Calculated properties

## 4H-SiC in P63mc, Ti on Si's site next to interstitial H, 4H polytype, charge 0, spin 1/2, on the quasi-cubic site of Si, about Cs symmetry, nucleus: H with 1 C at 1.12 Å and 1 Ti at 1.78 Å, part of the defect, 1.78 Å from the atom with the most spin
DD-PBE0 on HSE06 geometries results
remark: this charge is never the stable one
isotropic ¹H HFCC a_iso: 4.50 MHz
¹H anisotropic hyperfine constant b (A∥ = a + 2b): 14.5 MHz
net unpaired spin inside the atomic Voronoi polyhedron: 0.053 electrons

## Si, Ag substitutional complexed with interstitial H, charge 0, spin 1, about C3v symmetry, nucleus: H with 1 Si at 1.49 Å and 1 Ag at 1.96 Å, part of the defect, 3.16 Å from the atom with the most spin
PBEsol on HSE06 geometries results
remark: not fully relaxed
isotropic ¹H HFCC a_iso: -0.57 MHz
¹H anisotropic hyperfine constant b (A∥ = a + 2b): 0.59 MHz
net unpaired spin inside the atomic Voronoi polyhedron: 0.032 electrons

## tetragonal ZrSiO₄ in I4₁/amd, O-site F complexed with interstitial H, charge +1, spin 1/2, about C1 symmetry, nucleus: H with 1 O at 0.99 Å, part of the defect, 2.83 Å from the atom with the most spin
DD-PBE0 on HSE06 geometries results
remark: this charge is never the stable one
isotropic ¹H HFCC a_iso: 5.56 MHz
¹H anisotropic hyperfine constant b (A∥ = a + 2b): 2.95 MHz
net unpaired spin inside the atomic Voronoi polyhedron: 0.005 electrons

## zinc-blende GaP in F-43m, Te on P's site next to interstitial H, charge +1, spin 1/2, about Cs symmetry, nucleus: H with 1 P at 1.50 Å, part of the defect, 4.13 Å from the atom with the most spin
PBEsol on HSE06 geometries results
remark: this charge is never the stable one
isotropic ¹H HFCC a_iso: 327 MHz
¹H anisotropic hyperfine constant b (A∥ = a + 2b): 1.42 MHz
net unpaired spin inside the atomic Voronoi polyhedron: 0.179 electrons

## BN in F-43m, C on N's site next to interstitial H, charge -1, spin 1/2, about Cs symmetry, nucleus: H with 1 N at 1.04 Å and 1 B at 1.39 Å, part of the defect, 1.39 Å from the atom with the most spin
PBEsol on HSE06 geometries results
remark: this charge is never the stable one
isotropic ¹H HFCC a_iso: 9.56 MHz
¹H anisotropic hyperfine constant b (A∥ = a + 2b): 17.8 MHz
net unpaired spin inside the atomic Voronoi polyhedron: 0.053 electrons

## wurtzite GaN in P63mc, As on N's site next to interstitial H, charge 0, spin 1/2, about Cs symmetry, nucleus: H with 1 N at 1.06 Å and 1 Ga at 1.82 Å, part of the defect, 1.82 Å from the atom with the most spin
PBEsol on HSE06 geometries results
remark: this charge is never the stable one
isotropic ¹H HFCC a_iso: -17.0 MHz
¹H anisotropic hyperfine constant b (A∥ = a + 2b): 30.3 MHz
net unpaired spin inside the atomic Voronoi polyhedron: 0.196 electrons

## MgO, Mg-site Ti complexed with interstitial H, charge 0, spin 1/2, about Cs symmetry, nucleus: H with 1 Ti at 1.62 Å and 3 Mg at 1.84 to 1.88 Å, part of the defect, 1.62 Å from the atom with the most spin
hybrid DFT (HSE06) results
isotropic ¹H HFCC a_iso: -59.3 MHz
¹H anisotropic hyperfine constant b (A∥ = a + 2b): 14.8 MHz
net unpaired spin inside the atomic Voronoi polyhedron: 0.008 electrons
s contribution to the site's PAW-sphere spin magnetisation: -0.015 electrons
p-projected spin magnetization within the atom's PAW sphere: 0.001 electrons

## ordered Hf₀.₅Zr₀.₅O₂ in Pc, Hf-site Y complexed with interstitial H, polar orthorhombic phase, Hf and Zr in alternate (001) planes, charge +1, spin 1/2, about C1 symmetry, nucleus: H with 1 O at 0.97 Å, 1 Hf at 2.42 Å, 1 Zr at 2.42 Å and 1 Y at 2.74 Å, part of the defect, 2.97 Å from the atom with the most spin
hybrid DFT (HSE06) results
isotropic ¹H HFCC a_iso: -0.03 MHz
¹H anisotropic hyperfine constant b (A∥ = a + 2b): 2.44 MHz
net unpaired spin inside the atomic Voronoi polyhedron: -0.002 electrons

## rutile TiO₂, Ti-site Al complexed with interstitial H, charge +1, spin 1/2, about C1 symmetry, nucleus: H with 1 O at 0.98 Å, part of the defect, 2.89 Å from the atom with the most spin
r2SCAN on HSE06 geometries results
isotropic ¹H HFCC a_iso: 0.31 MHz
¹H anisotropic hyperfine constant b (A∥ = a + 2b): 2.38 MHz
net unpaired spin inside the atomic Voronoi polyhedron: 0.000 electrons